Calculated properties

compound	space group	case	method	remark	result
RhCu5Al6	Cmmm	(010) surface, 6.3 Å film	optB88-vdW	doubtful: it includes the strain energy of another functional's geometry	surface energy 1.0 J/m2
(110) tetragonal ordered Ta0.25Nb0.75Ru surface	P4/mmm, tetragonal	10.7 Å thick layer	DFT (PBEsol)	-	density of states within about 0.2 eV of the Fermi level 0.978 states/eV per atom
bridgmanite (MgSiO3)	Pnma	Hf substituting for Mg, 1 in 8	DFT (r2SCAN)	doubtful: it includes the strain energy of another functional's geometry	substitution energy 5.7 eV
TiTaNb2Co8	P-4m2	Pb substituting for Nb, 1 in 4	DFT (PBEsol)	-	lattice constant a 4.707 Å; lattice constant c 6.662 Å; mean distance from the doped site to its 16 nearest neighbours 2.848 Å; change in volume per atom 1.598 %
(11-20) trigonal ordered MgSe0.5Te0.5 surface	P3m1, trigonal	13.2 Å thick layer	HISS	-	electron affinity 3.1 eV
monoclinic ordered Sn0.1875Ge0.8125	Cm, monoclinic	neutral Ge-site vacancy (V_Ge) (site 7 of 13), supercell of 48 atoms	DFT (r2SCAN)	doubtful: a label or description may not fit the structure that was computed	mean outward shift of the defect site's first shell of neighbours -0.572 Å
orthorhombic TiNi5	Cmmm, orthorhombic	-	DFT (PBEsol)	-	density of states within about 0.4 eV of the Fermi level 1.107 states/eV per atom; shear modulus (Hill average) 93.23 GPa; Young's modulus (Hill average) 245.1 GPa; Poisson's ratio (Hill average) 0.314; longitudinal speed of sound in a polycrystal 6.323 km/s; transverse speed of sound in a polycrystal 3.290 km/s
(001) orthorhombic ordered K0.5Li0.5CuCl2 surface	I222, orthorhombic	12.0 Å thick layer	DFT (PBEsol)	-	surface energy 0.1 J/m2
tetragonal ordered Mg0.8Zn0.2Y	P4/mmm, tetragonal	-	r2SCAN+SOC	-	density of states within about 0.4 eV of the Fermi level 0.939 states/eV per atom
tetragonal Cu2Bi2O2SSe	P4mm, tetragonal	2D form, thickness of 2 layers	MACE-MPA-0+D3(BJ) (machine-learned potential)	-	cleavage energy 2.3 J/m2
tetragonal Sc2Zr2Ag	I4/mmm, tetragonal	-	DFT (r2SCAN)	-	lattice constant a 3.216 Å; lattice constant c 21.37 Å
triclinic Ta3WS6Te2	P1, triclinic	neutral S-site vacancy (V_S) (site 5 of 6), supercell of 24 atoms	MS-PBEl	-	density of states within about 0.4 eV of the Fermi level 0.511 states/eV per atom
MgZrZn2	-	(110) film, about 12 Å thick	HSE12s	-	work function 4.4 eV
(001) monoclinic Ba2In2O5 surface	C2/m, monoclinic	11.9 Å thick layer	DFT (r2SCAN)	-	ionization energy 4.9 eV
Heusler Co2MnGa	Fm-3m, cubic	Re-for-Mn substitution (Re_Mn), doped with 25% rhenium	LAK	-	density of states within about 0.4 eV of the Fermi level 0.767 states/eV per atom; spin polarisation near the Fermi level -23.55 %; net spin moment of the cell 18.92 μB; largest spin moment on one atom 3.438 μB
trigonal SnGe2Te3	P3m1, trigonal	-	rVV10	-	mean electron effective mass 0.25 m_e